First-principles data

| compound | case | theory | remark | segregation energy from a substitutional site in bulk Cu (negative if bound) [eV] |
|---|---|---|---|---|
| S at the Σ9 (111)/(-1-15) asymmetric [1-10] tilt boundary of an fcc Cu bicrystal | solute swapped for a Cu atom 2.4 Å from the plane of the boundary, one per 1.00 nm² of boundary area | DFT (r2SCAN) | this method missed its lab check | -0.39 |